{"compound": "HfTiNbAu", "space_group": "P4mm, no. 99", "method": "r2SCAN meta-GGA", "unscreened free-carrier plasma energy ħω_p [eV]": 5.09, "lowest unscreened intraband plasma energy over electric-field directions [eV]": 4.21, "energy of the lowest-lying plasmon [eV]": 13.34, "LSPR quality factor −ε′/ε″ (λ = 633 nm)": 0.22, "percentage of solar radiation absorbed by an opaque slab [%]": 38, "VLT (10 nm film) [%]": 25}
{"compound": "Pt2AuIn", "space_group": "I4/mmm, no. 139", "method": "r2SCAN meta-GGA", "unscreened free-carrier plasma energy ħω_p [eV]": 6.63, "lowest unscreened intraband plasma energy over electric-field directions [eV]": 5.66, "energy of the lowest-lying plasmon [eV]": 19.43, "LSPR quality factor −ε′/ε″ (λ = 633 nm)": 0.15, "percentage of solar radiation absorbed by an opaque slab [%]": 37, "VLT (10 nm film) [%]": 27}
{"compound": "NbV2C", "space_group": "Cmcm, no. 63", "method": "r2SCAN meta-GGA", "unscreened free-carrier plasma energy ħω_p [eV]": 4.02, "lowest unscreened intraband plasma energy over electric-field directions [eV]": 3.89, "energy of the lowest-lying plasmon [eV]": 23.58, "percentage of solar radiation absorbed by an opaque slab [%]": 43, "VLT (10 nm film) [%]": 18, "width of the energy range where the principal components of Re ε differ in sign [eV]": 0.00}
{"compound": "ScTiAu4Ga2", "space_group": "P4/mmm", "method": "r2SCAN meta-GGA", "unscreened free-carrier plasma energy ħω_p [eV]": 4.83, "lowest unscreened intraband plasma energy over electric-field directions [eV]": 4.71, "energy of the lowest-lying plasmon [eV]": 12.66, "LSPR quality factor −ε′/ε″ (λ = 633 nm)": 0.39, "percentage of solar radiation absorbed by an opaque slab [%]": 38, "VLT (10 nm film) [%]": 26}
{"compound": "Y3PtAg2", "space_group": "P-3m1, no. 164", "method": "r2SCAN meta-GGA", "unscreened free-carrier plasma energy ħω_p [eV]": 4.20, "energy of the lowest-lying plasmon [eV]": 11.79, "LSPR quality factor −ε′/ε″ (λ = 633 nm)": 0.59, "percentage of solar radiation absorbed by an opaque slab [%]": 38, "VLT (10 nm film) [%]": 51, "width of the energy range where the principal components of Re ε differ in sign [eV]": 0.00}
{"compound": "MgNiSn", "space_group": "P4/nmm, no. 129", "method": "r2SCAN meta-GGA", "unscreened free-carrier plasma energy ħω_p [eV]": 5.70, "lowest unscreened intraband plasma energy over electric-field directions [eV]": 5.21, "energy of the lowest-lying plasmon [eV]": 13.95, "LSPR quality factor −ε′/ε″ (λ = 633 nm)": 0.44, "percentage of solar radiation absorbed by an opaque slab [%]": 40, "VLT (10 nm film) [%]": 51}
{"compound": "Ca3InBi2N", "space_group": "Immm, no. 71", "method": "r2SCAN+rVV10", "unscreened free-carrier plasma energy ħω_p [eV]": 1.53, "lowest unscreened intraband plasma energy over electric-field directions [eV]": 1.26, "energy of the lowest-lying plasmon [eV]": 12.10, "percentage of solar radiation absorbed by an opaque slab [%]": 62, "VLT (10 nm film) [%]": 36, "width of the energy range where the principal components of Re ε differ in sign [eV]": 0.00}
{"compound": "Ti3VRh12", "space_group": "P4/mmm, no. 123", "method": "r2SCAN meta-GGA", "unscreened free-carrier plasma energy ħω_p [eV]": 5.65, "lowest unscreened intraband plasma energy over electric-field directions [eV]": 5.40, "energy of the lowest-lying plasmon [eV]": 9.55, "percentage of solar radiation absorbed by an opaque slab [%]": 31, "VLT (10 nm film) [%]": 7, "width of the energy range where the principal components of Re ε differ in sign [eV]": 0.00}
{"compound": "FeCo4Zn2", "space_group": "Cmmm, no. 65", "method": "r2SCAN meta-GGA", "unscreened free-carrier plasma energy ħω_p [eV]": 6.21, "lowest unscreened intraband plasma energy over electric-field directions [eV]": 5.98, "energy of the lowest-lying plasmon [eV]": 14.20, "LSPR quality factor −ε′/ε″ (λ = 633 nm)": 0.35, "percentage of solar radiation absorbed by an opaque slab [%]": 32, "VLT (10 nm film) [%]": 25}
{"compound": "MgZrRh", "space_group": "P4/nmm, no. 129", "method": "r2SCAN meta-GGA", "unscreened free-carrier plasma energy ħω_p [eV]": 3.59, "lowest unscreened intraband plasma energy over electric-field directions [eV]": 2.85, "energy of the lowest-lying plasmon [eV]": 11.79, "percentage of solar radiation absorbed by an opaque slab [%]": 43, "VLT (10 nm film) [%]": 19, "width of the energy range where the principal components of Re ε differ in sign [eV]": 0.00}
{"compound": "CaY6Te8", "space_group": "Fm-3m", "method": "r2SCAN+rVV10", "unscreened free-carrier plasma energy ħω_p [eV]": 4.00, "energy of the lowest-lying plasmon [eV]": 15.82, "percentage of solar radiation absorbed by an opaque slab [%]": 62, "VLT (10 nm film) [%]": 84, "average interband contribution to Im(ε) in the 800–2500 nm range": 2.7}
{"compound": "YZr3Ru4", "space_group": "R-3m, no. 166", "method": "r2SCAN meta-GGA", "unscreened free-carrier plasma energy ħω_p [eV]": 5.03, "energy of the lowest-lying plasmon [eV]": 11.59, "percentage of solar radiation absorbed by an opaque slab [%]": 45, "VLT (10 nm film) [%]": 26, "width of the energy range where the principal components of Re ε differ in sign [eV]": 0.00, "average interband contribution to Im(ε) in the 800–2500 nm range": 23}
{"compound": "Ag5ZnSn", "space_group": "P4/mmm, no. 123", "method": "r2SCAN meta-GGA", "unscreened free-carrier plasma energy ħω_p [eV]": 7.49, "lowest unscreened intraband plasma energy over electric-field directions [eV]": 6.81, "LSPR quality factor −ε′/ε″ (λ = 633 nm)": 2.5, "percentage of solar radiation absorbed by an opaque slab [%]": 19, "VLT (10 nm film) [%]": 45, "width of the energy range where the principal components of Re ε differ in sign [eV]": 0.00}
{"compound": "LaRh2Ga3", "space_group": "Cmcm, no. 63", "method": "r2SCAN meta-GGA", "unscreened free-carrier plasma energy ħω_p [eV]": 3.97, "lowest unscreened intraband plasma energy over electric-field directions [eV]": 3.66, "energy of the lowest-lying plasmon [eV]": 13.96, "LSPR quality factor −ε′/ε″ (λ = 633 nm)": 0.27, "percentage of solar radiation absorbed by an opaque slab [%]": 42, "VLT (10 nm film) [%]": 32}
{"compound": "La3Si5", "space_group": "P-62c, no. 190", "method": "r2SCAN meta-GGA", "unscreened free-carrier plasma energy ħω_p [eV]": 2.30, "lowest unscreened intraband plasma energy over electric-field directions [eV]": 1.13, "energy of the lowest-lying plasmon [eV]": 13.90, "percentage of solar radiation absorbed by an opaque slab [%]": 47, "VLT (10 nm film) [%]": 23, "width of the energy range where the principal components of Re ε differ in sign [eV]": 0.00}
{"compound": "Sr4PdGa3", "space_group": "Pmm2, no. 25", "method": "r2SCAN meta-GGA", "unscreened free-carrier plasma energy ħω_p [eV]": 2.71, "lowest unscreened intraband plasma energy over electric-field directions [eV]": 1.84, "energy of the lowest-lying plasmon [eV]": 10.47, "LSPR quality factor −ε′/ε″ (λ = 633 nm)": 0.33, "percentage of solar radiation absorbed by an opaque slab [%]": 45, "VLT (10 nm film) [%]": 41}
{"compound": "Y3InO", "space_group": "C2/c", "method": "r2SCAN meta-GGA", "unscreened free-carrier plasma energy ħω_p [eV]": 2.28, "lowest unscreened intraband plasma energy over electric-field directions [eV]": 1.54, "energy of the lowest-lying plasmon [eV]": 12.60, "percentage of solar radiation absorbed by an opaque slab [%]": 49, "VLT (10 nm film) [%]": 33, "width of the energy range where the principal components of Re ε differ in sign [eV]": 0.00}
{"compound": "PtIrSe4", "space_group": "P2/m", "method": "r2SCAN+rVV10", "unscreened free-carrier plasma energy ħω_p [eV]": 3.72, "lowest unscreened intraband plasma energy over electric-field directions [eV]": 2.97, "energy of the lowest-lying plasmon [eV]": 21.80, "percentage of solar radiation absorbed by an opaque slab [%]": 51, "VLT (10 nm film) [%]": 27, "width of the energy range where the principal components of Re ε differ in sign [eV]": 0.00}
{"compound": "Pt6ZnBi", "space_group": "P4/mmm, no. 123", "method": "r2SCAN meta-GGA", "unscreened free-carrier plasma energy ħω_p [eV]": 2.87, "lowest unscreened intraband plasma energy over electric-field directions [eV]": 2.78, "energy of the lowest-lying plasmon [eV]": 20.53, "percentage of solar radiation absorbed by an opaque slab [%]": 38, "VLT (10 nm film) [%]": 11, "width of the energy range where the principal components of Re ε differ in sign [eV]": 0.00}
{"compound": "Mg2CuSi", "space_group": "Amm2, no. 38", "method": "r2SCAN meta-GGA", "unscreened free-carrier plasma energy ħω_p [eV]": 6.42, "lowest unscreened intraband plasma energy over electric-field directions [eV]": 4.89, "energy of the lowest-lying plasmon [eV]": 13.96, "percentage of solar radiation absorbed by an opaque slab [%]": 35, "VLT (10 nm film) [%]": 16, "width of the energy range where the principal components of Re ε differ in sign [eV]": 0.42}
{"compound": "AgCoSe4", "space_group": "P2/m, no. 10", "method": "r2SCAN meta-GGA", "unscreened free-carrier plasma energy ħω_p [eV]": 1.53, "lowest unscreened intraband plasma energy over electric-field directions [eV]": 0.74, "energy of the lowest-lying plasmon [eV]": 19.58, "interband threshold energy Eib [eV]": 0.36, "LSPR quality factor −ε′/ε″ (λ = 633 nm)": 0.02, "percentage of solar radiation absorbed by an opaque slab [%]": 50}
{"compound": "MgFeRh2C", "space_group": "P4/mmm, no. 123", "method": "r2SCAN meta-GGA", "unscreened free-carrier plasma energy ħω_p [eV]": 2.44, "lowest unscreened intraband plasma energy over electric-field directions [eV]": 2.10, "energy of the lowest-lying plasmon [eV]": 16.15, "percentage of solar radiation absorbed by an opaque slab [%]": 46, "VLT (10 nm film) [%]": 24, "width of the energy range where the principal components of Re ε differ in sign [eV]": 0.00}
{"compound": "Zr6Co2Ag", "space_group": "Immm, no. 71", "method": "r2SCAN meta-GGA", "unscreened free-carrier plasma energy ħω_p [eV]": 1.72, "energy of the lowest-lying plasmon [eV]": 15.69, "LSPR quality factor −ε′/ε″ (λ = 633 nm)": 0.12, "percentage of solar radiation absorbed by an opaque slab [%]": 40, "VLT (10 nm film) [%]": 23, "width of the energy range where the principal components of Re ε differ in sign [eV]": 0.00}
{"compound": "Hf3NiSi3", "space_group": "C2/m, no. 12", "method": "r2SCAN meta-GGA", "unscreened free-carrier plasma energy ħω_p [eV]": 2.62, "lowest unscreened intraband plasma energy over electric-field directions [eV]": 2.46, "energy of the lowest-lying plasmon [eV]": 19.21, "percentage of solar radiation absorbed by an opaque slab [%]": 47, "VLT (10 nm film) [%]": 25, "width of the energy range where the principal components of Re ε differ in sign [eV]": 0.00}